First-principles data

| crystal | space group | case | functional | remark | result |
|---|---|---|---|---|---|
| otherwise clean GaAs(001)-β2(2×4) | - | reaction Al(CH3)2* → AlCH3* + CH3(g) (desorption of a radical) at a surface As atom at the trench's edge, 2.55 nm² cell | RPBE//r2SCAN+rVV10 | not checked against measurements; includes a rearrangement of the surface; the surface rearranged as it relaxed | energy cost of desorption 2.78 eV |
| gaseous SnBr | - | name: tin monobromide | CCSD(T)//ωB97X-D3(BJ) | not checked against measurements | vertical ionisation energy (VIE) 7.15 eV; adiabatic ionisation energy 7.09 eV; electron affinity at the fixed neutral geometry 1.29 eV; electron affinity E(optimized neutral) − E(optimized anion) 1.44 eV; vertical electron detachment energy of the anion 1.52 eV |
| single Mn adatom on the Ag(111) surface | - | - | r2SCAN+rVV10 | this method missed its lab check on metal adatoms | Ead, free-atom reference (negative for exothermic adsorption) -2.017 eV |
| amorphous GaZnO_x (Ga/Zn = 1/1) | - | O atom (neighbours Ga at 1.89 Å (which has 3 O), Zn at 1.99 Å (4 O), Zn at 1.99 Å (4 O), Zn at 2.11 Å (4 O); 3.16 Å from the defect) at an O vacancy holding one H (charge 0; as H on metal; the missing O was bonded to 2 Ga and 1 Zn; nearest metals Ga at 1.9 Å, Ga at 1.9 Å, Zn at 2.0 Å, Ga at 3.6 Å and Ga at 3.6 Å) | r2SCAN | a learned potential made the glass; it may ionize in a larger cell; this form is never the stable one in HSE06 | local s spin magnetization inside the PAW sphere 0.009 electrons; atomic p spin population (PAW sphere) 0.039 electrons |
| amorphous InGaZnO₄ with a low mass density of 5.24 g cm⁻³ | - | O atom (bonded to 1 In, 2 Ga and 1 Zn; to 2 Ga and 1 Zn without the defect; 3.90 Å from the defect) at interstitial H (charge -1; as a hydroxyl; nearest metals In at 2.6 Å, Zn at 2.6 Å, Ga at 3.0 Å, Ga at 3.0 Å and Ga at 3.1 Å) | r2SCAN | not checked against measurements; a learned potential made the glass; metals trap two of the electrons, and in HSE06 such forms are almost never as stable as charge +1; without the cell's charged background, about 0.2 eV higher per unit of positive charge; with the core hole its sign may differ | initial-state oxygen 1s core-electron binding energy minus its mean value in the film without defects 0.32 eV; O 1s binding energy shift without final-state effects, relative to the same atom in the absence of the defect 0.03 eV |
| normal O site near the interface of an amorphous Al₂O₃ film on amorphous InGaZn₄O₇ | - | 1.9 Å into the amorphous Al2O3 from interface 1, total charge +1, reaction: O-H → H on another O, sought towards the channel's middle | HSE06 + transition-state theory with a kT/h prefactor | one path at one site in one model; the products have a lower arrangement; not checked against measurements | zero-point-corrected log10 of the reverse reaction rate in s⁻¹ at 125 °C 5.8; zero-point-corrected log10 of the reverse reaction rate in s⁻¹ at 400 °C 8.9 |
| CH₃NCH₂/NiSi₂(111) (Si-terminated) | - | - | rev-vdW-DF2 | - | zero-point energy change on adsorption (ΔZPE) 0.05 eV; q_ads (Bader) -1.24 e; ΔΦ (after minus before adsorption) at one adsorbate per 1.15 nm² -0.40 eV; ω_max of the adsorbate (harmonic) 2988 1/cm |
| clean Co(0001) surface | - | surface Co atom (bonded to 9 Co, and to 2 F of the adsorbate; 0.2 Å above the adsorbate-free surface's top heavy atom; one of 2 alike) beside the adsorbed product of the step MoF6 → MoF5* + F*, surface concentration Γ = 1.19 nm⁻² | RPBE ΔSCF on r2SCAN+rVV10 geometries | its lab check passed, but had no case like this; the product may have lower forms; about the mean of a spin-split line | Co 2p3/2 BE shift from the substrate signal -0.25 eV |
| the second transition state in the aqueous oxidation of the Ge-Si bond of Ge(GeH3)2(OH)-SiH3 (a cluster model of SiGe) by H2O2 | - | 3 further explicit waters, etchant at 1 mol/L, multistep oxidation; at this point: Ge-O forms, Ge-Si breaks, O-O breaks and 2 H transfers | ωB97M-V/SMD//B3LYP-D4 | - | bond order (Wiberg) of the Ge–Si linkage to the departing fragment 0.39; IAO charge on the central Ge atom 0.20 e; IAO partial charge of the leaving silicon atom 0.84 e; Wiberg bond index (WBI) for the incipient Ge–O bond 0.13 |
| m-ZrO₂ (space group P21/c) with substitutional Y at 6.25% and Sc at 6.25% of cation sites plus charge-compensating vacancies at 3.12% of O sites | - | fully relaxed Zr₂₈Y₂Sc₂O₆₂ supercell, one special quasi-random structure | PBEsol | - | mean static dielectric constant at fixed strain 19.9; lowest principal static κ at fixed strain 17.3; second-largest principal static permittivity at constant strain 20.4; largest eigenvalue of the static dielectric tensor at fixed strain 22.1 |
| Al₂Ca intermetallic | Fd3̄m | Al–vacancy pair on the Ca sublattice | r2SCAN | this method missed its lab check on diffusion in compounds | migration energy 1.06 eV; activation energy for diffusion (formation + migration), stoichiometric crystal at 300 °C 3.84 eV |
| O out-diffusion at the Ni/Si-terminated NiSi(111) surface | - | axes b < a < c, the most weakly bound atom of an adsorbed layer of 5.2 O atoms/nm² (4 per cell), with the others left on the surface, from its most stable site 2.15 to 4.3 Å deep to that up to 2.15 Å deep | r2SCAN+rVV10 + harmonic transition-state theory on rescaled rev-vdW-DF2 geometries and vibrations | not checked against measurements; the layer reconstructs the surface, and other reconstructions may be lower; a lower route may have been missed | lg(k/s⁻¹) at 200 °C 2.0; lg(k/s⁻¹) at 300 °C 4.0; lg(k/s⁻¹) at 400 °C 5.3 |
| ZnTe | F-43m | B on Te's site | r2SCAN+rVV10 with HSE06 band edges | a further charge may be stable | highest stable defect charge state 0.00 e; minimum stable charge q_min -3 e |
| O(2×1)/Mo(110) with threefold-hollow adsorption at θ_O = 0.5 | - | Ga atom (in C2H6Ga; bonded to 2 C, and to 2 O of the surface) of reacted GaMe3 (split into C2H6Ga (on O) and CH3 (on Mo)), surface concentration Γ = 0.89 nm⁻² | r2SCAN ΔSCF on r2SCAN+rVV10 geometries | its lab check passed, but had no case like this; its calibration, in a metal, may not carry over; other products may be lower | binding energy Eb of the gallium 2p3/2 level with respect to the Fermi energy after calibration to one experimental line 1117.45 eV |
| Ga_Co defect 0.1 Å beneath the Co/Si-terminated (100) surface of CoSi | - | - | r2SCAN+rVV10 on rescaled rev-vdW-DF2 geometries | the same calculation in rev-vdW-DF2 missed its lab check on pure metals; the slab may have a lower magnetic state; the clean slab may be magnetic | substitution energy ΔE_sub (Ga source: GaH₃ gas minus 3/2 H₂, Co sink: bulk ferromagnetic Co) -1.29 eV |
| CH₂C(CH)N/CoSi₂(111) (Si-terminated) | - | - | rev-vdW-DF2 | - | smallest bond length between C of the adsorbate and Si of the surface 1.82 Å; smallest bond length between C of the adsorbate and Co of the surface 2.16 Å; smallest bond length between N of the adsorbate and Si of the surface 1.76 Å; smallest bond length between N of the adsorbate and Co of the surface 2.04 Å; largest C-H bond length inside the adsorbate 1.10 Å; longest C–C bond in the adsorbed species 1.48 Å |